Simulation summary

crystal  space group  theory  energy of formation [eV per atom]
orthorhombic SnGeN2  Ima2, orthorhombic  DFT-PBEsol  -0.01